NaSi2N3 in Cmc21 was studied in r²SCAN, where its κ$_L$ along the highest-κ direction at room temperature (r2SCAN, BTE) equals 42.19 W/m-K.